Crystal, System, Method, Remark, Result
adsorbed TiCl4 on a hydroxylated rutile SnO2(110) slab with 4.7 terminal OH and 4.7 bridging OH per square nanometre, "molecular adsorbate, areal density 0.78 nm⁻²", HSE06-D3//r2SCAN+rVV10, not checked against measurements; depends on the slab's thickness, "electronic adsorption energy ΔE_ads, exothermic negative -1.24 eV"
isolated system of one neutral silver atom and one neutral barium atom, lowest-energy electronic state found, scalar-relativistic r2SCAN, -, E(HOMO) at a distance of 0.8 Å -2.96 eV; E(HOMO) at a distance of 0.9 Å -2.21 eV; E(HOMO) at a distance of 1 Å -2.07 eV; E(HOMO) at a distance of 1.1 Å -2.31 eV; E(HOMO) at a distance of 1.2 Å -2.46 eV; E(HOMO) at a distance of 1.3 Å -2.53 eV
amorphous InGaZnO4 (cooled at 270 K/ps), "O atom (bonded to 1 In, 1 Ga and 2 Zn at 1.95 to 2.37 Å), defect-free, quenched sample 4", r2SCAN with semicore states, such values missed their lab check; a learned potential made the glass, ¹⁷O quadrupole coupling C_Q (eQV_zz/h) -2.67 MHz
the reaction CH3OH* → CH2OH* + H* on Mo(110) precovered with 10.7 F per nm², 1.12 nm² cell, rev-vdW-DF2, "this method missed its lab check on clean surfaces' barriers; the layer has a lower arrangement that the search missed; the barrier may be too high, as the path starts above the reactants' lowest state; counts from the reactant's rearranged layer; the top may be too high, as its layer is in a higher form than the reactant's", "transition-state destabilization relative to the clean surface, both energies referenced to the gas (positive = less stable) 0.28 eV"